| Crystal | Symmetry | Case | Functional | Result |
|---|---|---|---|---|
| monoclinic Ge$_2$MoSi$_4$Ta$_2$ | C2 | - | mBEEF | electronic DOS in a window of about ±0.2 eV centered on the Fermi energy 0.307 states/eV per atom |
| trigonal C$_6$N$_6$Na$_2$Pt | P$\bar{3}$1m | (0001) biaxial strain, ε = +1.5% | GGA-PBEsol | volume per atom 17.3 Å3/atom |
| triclinic Cd$_2$PbSe$_4$Zn | P1 | - | HSE06 | calculated direct band gap 2.256 eV |
| monoclinic C$_5$NbZr$_5$ | C2/m | - | HSEsol | electronic DOS in a window of about ±0.4 eV centered on the Fermi energy 0.254 states/eV per atom |